According to r²SCAN, ZnCd₂HgS₄(1 2 0) surface in No. 31 has a specific surface energy of 0.36 J m-2.